First-principles data

crystal; space group; case; method; result
InGa2SbBi2; P3m1; +1.5% biaxial strain in the (0001) plane, other dimensions held; PBEsol; "density of states within about 0.2 eV of the Fermi energy 0.082 states/eV per atom; energy relative to the unstrained structure 4.415 meV/atom; average in-plane stress (tensile positive) 1.425 GPa"
Y3Sc2InN6; P3m1; -; PBE; calculated Eg (direct) 1.048 eV
VSe4; C2/c; -; LDA; cell volume per atom 21.3 Å³/atom
TaNbCN; Cm; -3.6% uniaxial strain along [010]; LAK; cell volume per atom 11.1 Å³/atom